Computed values

compound	symmetry	case	functional	remark	DOS near E<sub>F</sub> (about ±0.2 eV) [states/eV per atom]
ZrNbF6	Fm-3m	-	mTASK	doubtful: a missing or small moment may come from starting with too little spin, or none	1.241
NiCu<sub>3</sub>Ag<sub>2</sub>	P-3m1	-	DFT-PBEsol	-	0.469
Au<sub>6</sub>In	P4/mmm	constrained to the Au<sub>6</sub>Ag lattice	HISS+SOC	-	0.253
Ga4N3As	P3m1	-	hybrid DFT (HSE06)	-	0.041